DFT results

C15 Laves phase BaRh2, (211) face | PBE | surface energy 0.86 J/m²
lead magnesium fluoride (PbMgF6) (R-3, #148) | HSE06 | calculated electronic band gap 5.44 eV
Sr3H2(BH4)2F2 (P-1) | r2SCANh | E_form -1.15 eV/atom
tungsten nickel carbide (W9NiC8) (P-6m2, #187) | r²SCAN | E_form -0.12 eV/atom
Ba-Pt-Cd compound BaPtCd (Pnma, #62) | r²SCAN | calculated electronic band gap 0.00 eV
cobalt iridium chloride (CoIrCl6) (C2/c, #15) | r²SCAN | high-frequency dielectric constant ε_∞ (r2SCAN) 5.35
La3CuGaS7 (P63) | r2SCANh | calculated electronic band gap 0.00 eV
NbFeSb (F-43m), (111) surface, no spin | r2SCAN+rVV10 (remark: may be polar) | surface energy 2.31 J/m²
Ca–O pair in Al27Ga9N36 | VASP (PBE+U) | trap level above the valence band edge 0.5738 eV | log₁₀ of the hole capture rate constant -8.01 cm³/s | radiative electron trapping coefficient 1.02 10⁻¹³ cm³/s
OsPS (P21/c, #14) | TASK | calculated electronic band gap 1.66 eV
barium lanthanum nitride (Ba2LaN2) (R-3m, #166) | rev-vdW-DF2 | magnetic moment 0.00 Bohr magnetons per atom
barium platinum germanide (BaPtGe3) (I4mm, #107), (103) face | r2SCAN+rVV10 | surface energy 1.01 J/m²
cesium thorium arsenide (CsTh3As4) (R-3m, #166) | PBE | density ρ 7.43 g cm⁻³ | E_compound − E_competing phases 20 meV per atom | cohesive energy 5.09 eV/atom | Fermi-level density of states 0.32 per eV per atom
Mg3InP3 (P21/c) | r²SCAN | density ρ 2.87 g cm⁻³ | cohesive energy 3.16 eV/atom
LaScSb (I4/mmm), face: (0 0 1) | r2SCAN+rVV10, with faces that a learned potential relaxed and DFT didn't | 5 nm particle formation energy from slabs optimized with a machine learning potential rather than DFT -0.798 eV/atom
titanium molybdenum boride (TiMo2B4) (Immm, #71) | r²SCAN | density ρ 7.06 g cm⁻³ | E_compound − E_competing phases 25 meV per atom | cohesive energy 6.57 eV/atom | Fermi-level density of states 0.36 per eV per atom